{"compound": "O-site Cl dopant in amorphous InGaZnO (In/Ga/Zn = 1/4/1)", "system": "O site, d(O–Ga) = 1.85, 1.90, 2.13 Å and d(O–Zn) = 2.20 Å in the defect-free cell", "method": "HISS", "remark": "a learned potential made the glass; not checked against measurements; one site in one model", "Fermi level, counted upwards from the conduction band minimum, at which the ion takes two electrons and parts into a neutral O vacancy and a distant ion (charge +1) [eV]": -0.27}
{"compound": "TiSi2", "space_group": "Fddd", "system": "free-standing 0.62 nm thick (010) film, with a the shortest axis and c the longest, 9 atomic layers, both faces Si-terminated and cut 0.72 Å above the next Ti layer, with 4.9 H atoms/nm² adsorbed in an ordered layer on the top face", "method": "PBEsol on rescaled r2SCAN geometries", "remark": "this method missed its lab check on elements' work functions", "average work function of the top and bottom surfaces [eV]": 4.57}
{"compound": "elementary step MoCl4* → MoCl3* + Cl* on Al-covered Mo(321) with 5.4 preadsorbed Al atoms per nm²", "system": "cell cross-section 1.11 nm^2", "method": "harmonic transition-state theory on RPBE//rev-vdW-DF2", "remark": "it may split as it lands; may be too fast, as any rise to the separated fragments isn't counted", "log₁₀ of the forward rate constant k_f (s⁻¹) at 200 °C": 12.0, "log₁₀ of the forward rate constant k_f (s⁻¹) at 300 °C": 12.2, "log₁₀ of the forward rate constant k_f (s⁻¹) at 400 °C": 12.4}
{"compound": "hydroxylated α-Al2O3(1-102), with 4.1 terminal OH and 4.1 bridging OH per nm²", "system": "reaction O-H* + TiCl4 → O-TiCl3* + HCl (first ligand exchange), 1.22 nm² cell", "method": "HSE06-D3(BJ)//r2SCAN+rVV10", "remark": "other bonds change too", "calculated thin-slab band gap including surface states after the reaction and removal of any gaseous product [eV]": 4.34, "highest occupied level of the slab relative to the vacuum level after the reaction and removal of any gaseous product [eV]": -8.07, "slab ε_LUMO referenced to the vacuum level (after the step, any evolved gas removed) [eV]": -3.73}
{"compound": "amorphous In-Zn-O with In:Zn = 5:1", "system": "In atom (bonded to 5 O at 2.10 to 2.21 Å), sample 3, generated by quenching, no defect introduced", "method": "r2SCAN", "remark": "such values missed their lab check, which had only other elements; a learned potential made the glass", "¹¹⁵In quadrupolar coupling constant C_Q [MHz]": 161, "η_Q": 0.62}
{"compound": "tetragonal TiSrO3", "space_group": "I4/mcm", "system": "point defect Rh_Ti, charge -1, atom: O with 1 Ti at 1.88 Å, 1 Rh at 2.00 Å and 4 Sr at 2.68 to 2.84 Å, 2.0 Å from the defect", "method": "r2SCAN ΔSCF", "remark": "such values missed their lab check", "O 1s binding energy shift with respect to the corresponding site in the pristine bulk [eV]": 0.28, "O 1s BE shift referenced to the mean over O sites in the pristine host [eV]": 0.28, "initial-state contribution to the O 1s core-level shift relative to the same site in the perfect crystal [eV]": 0.38, "core-hole screening component of the oxygen 1s XPS chemical shift vs. the same crystallographic site in the defect-free crystal [eV]": -0.10}
{"compound": "WC", "space_group": "P-6m2", "system": "self-supporting film (orientation (0001), thickness 1.28 nm), 9 atomic layers thick, W-terminated top and bottom, top side covered with 6.8 ordered Cl adatoms per nm², current in the [1-100] direction at 300 K", "method": "RPBE on rescaled r2SCAN geometries", "remark": "not checked against measurements; the adsorbed atoms are so close that they probably repel and overlap", "Sharvin conductance per unit width with E_F shifted by -0.2 eV [G₀/nm]": 5.45, "Sharvin conductance per unit width with E_F shifted by -0.1 eV [G₀/nm]": 5.58, "Sharvin conductance per unit width with E_F shifted by +0.1 eV [G₀/nm]": 6.27, "Sharvin conductance per unit width with E_F shifted by +0.2 eV [G₀/nm]": 6.63}
{"compound": "a-In–Ga–Zn–O with cation ratio In:Ga:Zn = 2:1:1", "system": "O atom (neighbours Ga at 1.86 Å (which has 4 O), Ga at 1.95 Å (5 O), Ga at 1.97 Å (4 O)), quenched structure 7, no defects, broadening of 1 eV, energy axis shifted so the ZnO peak matches experiment", "method": "r2SCAN with a full core hole", "remark": "such values missed their lab check; a learned potential made the glass", "photon energy at which the O K-edge absorption cross section first reaches 0.25 Mb [eV]": 532.62, "normalized first moment of the O K-edge XAS spectrum over 528–548 eV [eV]": 538.68, "position of the only O K-edge absorption peak [eV]": 534.7}